DFT results

Crystal & Space group & Case & Theory & Remark & Result \\
\hline
ZrSi2 & Cmcm, No. 63 & nickel dopant on a zirconium site (Ni_Zr), rich limits set by the pure elements or spontaneous vacancies, ignoring other compounds & optB86b-vdW on r2SCAN geometries & not checked against measurements & defect formation energy of dissolved Ni, Zr-rich chemical potentials, bulk Ni reference 2.79 eV; defect formation energy of dissolved Ni, Si-rich chemical potentials, bulk Ni reference 0.78 eV \\
clean InP(110) & - & reaction MeOH → OMe* + H* (dissociative adsorption), 1.47 nm² cell & r2SCAN+rVV10 & - & d(H–P) at the TS (bond formed) 1.55 Å; d(O–In) at the TS (bond formed) 2.12 Å; R(H-O) in the transition-state geometry, bond broken 1.55 Å; lower bound on the imaginary vibrational wavenumber of the transition state 844 1/cm \\